First-principles data

Q: What does DFT (r2SCAN) give for Th3Ge2 (P4/mbm)?
A: The shear modulus is 47 GPa and the Young's modulus is 120 GPa.

Q: What does DFT (r2SCAN) give for LiGeTe2 (P-1)?
A: The shear modulus is 11 GPa and the Young's modulus is 29 GPa.

Task: estimate the DFT (r2SCAN) result for Zr2S (P63/mmc).
Answer: shear modulus 67 GPa and Young's modulus 172 GPa

Task: estimate the DFT (r2SCAN) result for YIn(BO3)2 (R-3).
Answer: shear modulus 67 GPa and Young's modulus 176 GPa

Task: estimate the DFT (r2SCAN) result for L12 ScGa3.
Answer: shear modulus 42 GPa and Young's modulus 108 GPa

Task: estimate the r2SCAN+rVV10 result for Cu2TeCl (I-42d).
Answer: shear modulus 6 GPa and Young's modulus 19 GPa

Task: estimate the r2SCAN+rVV10 result for BaSiS3 (P21/c).
Answer: shear modulus 15 GPa and Young's modulus 39 GPa

Task: estimate the DFT (r2SCAN) result for Mn6GeSi (P-6m2).
Answer: shear modulus 70 GPa and Young's modulus 169 GPa

Task: estimate the DFT (r2SCAN) result for AgAlO2 (P63/mmc).
Answer: shear modulus 64 GPa and Young's modulus 171 GPa

Q: What does DFT (r2SCAN) give for ZrNiGa (P-62m)?
A: The shear modulus is 84 GPa and the Young's modulus is 214 GPa.

Q: What does DFT (r2SCAN) give for Hf4C3N (R-3m)?
A: The shear modulus is 201 GPa and the Young's modulus is 476 GPa.

When TiNi (austenite, Pm-3m) is measured, the Young's modulus is 83 GPa (approximate). When TiNi (phase not stated) is measured, the shear modulus is 27 GPa (parent (austenite) phase).
Q: What does DFT (r2SCAN) give for B33 TiNi (Cmcm)?
A: The shear modulus is 44 GPa and the Young's modulus is 122 GPa.

Q: What does DFT (r2SCAN) give for HfZr (P-6m2)?
A: The shear modulus is 53 GPa and the Young's modulus is 135 GPa.

Task: estimate the r2SCAN+D4 result for tetradymite-type Sb2Te2Se.
Answer: shear modulus 18 GPa and Young's modulus 45 GPa

Task: estimate the DFT (r2SCAN) result for Rb2HfS3 (Pnma).
Answer: shear modulus 12 GPa and Young's modulus 31 GPa